DFT results

[SevenNet-l3i5 (machine-learned potential)] Sr₄CaCdN₂Bi₂ (P4/mmm, no. 123): Voigt–Reuss–Hill shear modulus = 24.81 GPa, modulus of elasticity (Hill average) = 62.97 GPa, C11 = 73.68 GPa, C12 = 19.37 GPa, C13 = 34.26 GPa, C33 = 94.06 GPa
[WC] Ca4PtAu (C2/c): DOS within ~0.4 eV of EF = 0.584 states/eV per atom